DFT results

Crystal & Symmetry & System & Functional & Remark & Result \\
\hline
Si(110) with a monolayer of H (one on each outermost Si atom) & - & etch step (*Si)(*SiH)2SiH + HF(g) + H2O(g) → (*SiH)2SiHF + *SiH + H2O(g) (HF breaking the Si-Si back bond, with H2O as the proton's relay), 1.25 nm² supercell & HSE06-D3(BJ)//r2SCAN+rVV10 with a ωB97M-V cluster correction & r2SCAN+rVV10 missed its lab check on barriers; a higher saddle may lie on the way; the saddle covers only part of the step & activation energy Ea with respect to the adsorbed reactant state 1.78 eV; saddle-point energy relative to the separated-reactant asymptote 1.13 eV; activation energy of the reverse reaction starting from the adsorbed products 1.98 eV \\
calcium-doped HfO2, monoclinic P21/c polymorph, 3.12% cation-site substitution, 1.56% of O sites vacant as compensation & - & lattice-matched to the polar phase's (111) plane under +2% biaxial strain, own minimum-energy orientation, cation disorder from a single Hf31CaO63 SQS & r2SCAN+rVV10 & - & volumetric mass density 10.245 g/cc; effective polar phonon frequency ω_eff 338 cm^-1 \\
calcium and vanadium co-doped zinc blende AlN, 4.17 at.% Ca and 2.08 at.% V on the cation sublattice & - & fully relaxed, single Al45Ca2VN48 SQS & HSE06 on r2SCAN+rVV10 geometries & this method missed its lab check & calculated band-gap energy (counting any defect levels) 1.9 eV \\
amorphous Al2O3 surface with an OH density of 7.2 nm⁻² & - & MoCl5 adsorbed on a full inhibitor layer of ethanethiol (bound by EtSH + OH* → C2H5S* + H2O; 4.5 per nm²), 1.11 nm² slab cell, gas phase at 10 Pa & transition-state theory on optB88-vdW//r2SCAN+rVV10 & not checked against measurements; one patch of a glass that a learned potential made; the slab has a lower form; with estimated vibrations & base-10 logarithm of the equilibrium fractional coverage of the intact adsorbate at 400 °C, without reactions -6.6 \\
an isolated pair of neutral Ca and Xe atoms & - & lowest electronic state found, relative to the separate atoms & scalar-relativistic Hartree-Fock & not checked against measurements & V(r = 3.25 Å) 0.575 eV; V(r = 3.5 Å) 0.394 eV; V(r = 3.75 Å) 0.270 eV; V(r = 4 Å) 0.183 eV; V(r = 4.4 Å) 0.095 eV \\
amorphous HfO2 with 6.7 OH per nm² & - & reaction [C4H10O3P]H* + HfCp(NMe2)3 → [C4H10O3P]Hf(C5H5)(NMe2)2* + HNMe2 (HfCp(NMe2)3 = (cyclopentadienyl)tris(dimethylamido)hafnium) at a full inhibitor layer of butylphosphonic acid (bound by BuPO3H2 + OH* → PC4H10O3* + H2O; 3.3 per nm²), 1.19 nm² cell, gas at 10 Pa & transition-state theory on ωB97M-V//r2SCAN+rVV10 & not checked against measurements; from a constrained structure, not a true saddle; one patch of a glass that a learned potential made; the top may be a constrained point on the way into the layer; with estimated vibrations & Arrhenius Ea of the reaction from the adsorbed state at 250 °C 0.08 eV; log10 of the first-order rate constant for reaction of the adsorbed species, in s⁻¹, at 250 °C 7.3; log10 of the rate constant of the reverse reaction in s⁻¹ at 250 °C 9.2; log10 of the reaction probability at 250 °C -3.5 \\
an isolated pair of neutral Se and Hf atoms & - & lowest electronic state found, head-on collision, by centre-of-mass energy & scalar-relativistic LDA & not checked against measurements; lacks spin-orbit coupling, which matters here & minimum approach distance at an energy of 1 eV 1.729 Å; minimum approach distance at an energy of 3 eV 1.686 Å; minimum approach distance at an energy of 10 eV 1.576 Å; minimum approach distance at an energy of 30 eV 1.399 Å; minimum approach distance at an energy of 100 eV 1.137 Å \\
zinc-blende Si0.5Ge0.5 & - & vacancy–gallium defect pair (V_{Si}–Ga_{Si}), ordered alloy, total magnetic moment 0 μB for q = +1 and 1 μB for q = 0 & DD-r2SCAN & the same atoms are lower as another defect & (+/0) defect level above the top of the valence band 0.09 eV; donor ionization energy (+/0) 1.00 eV \\
Cr(CO)6 on beta-Si3N4 (0001) having 6.0 NH2/nm² plus 6.0 NH/nm² & - & molecular adsorbate, areal density 0.67 nm⁻² & ωB97M-V//r2SCAN+rVV10 & not checked against measurements & Ead (negative values indicate attraction to the surface) -0.45 eV \\
hexagonal tantalum mononitride (TaN) & #187 & WC prototype, tensile loading in the [2-1-10] direction at fixed hydrostatic pressure P = 8 GPa, other stresses relaxed, stress and strain referenced to equilibrium at P & r2SCAN meta-GGA & - & length of the most stretched Ta–N bond at 12.5% tensile strain 2.303 Å; length of the most stretched Ta–N bond at 15% tensile strain 2.322 Å; length of the most stretched Ta–N bond at 17.5% tensile strain 2.342 Å; length of the most stretched Ta–N bond at 20% tensile strain 2.362 Å; length of the most stretched Ta–N bond at 22.5% tensile strain 2.378 Å; length of the most stretched Ta–N bond at 25% tensile strain 2.393 Å \\
dissociation of adsorbed Ni(C2H5)Cl into adsorbed Ni(C2H4)Cl and H on the Al/Ni-terminated NiAl(110) surface & - & - & harmonic transition-state theory on r2SCAN+rVV10//rev-vdW-DF2 & the same calculation in rev-vdW-DF2 missed its lab check on barriers; the barrier may be too low, as DFT didn't follow the whole path & log10 of the rate constant of the forward reaction in s⁻¹ at 200 °C 8.3; log10 of the rate constant of the forward reaction in s⁻¹ at 300 °C 9.1; log10 of the rate constant of the forward reaction in s⁻¹ at 400 °C 9.6; log₁₀(k_−1/s⁻¹), reverse step, per site with θ = 1 for each reacting adsorbate, T = 300 °C 6.5 \\
gaseous ZrCp & - & name: (cyclopentadienyl)zirconium & ωB97M-V without VV10//ωB97X-D3(BJ) & a ground state's spin is unsure & dipole moment 1.58 D \\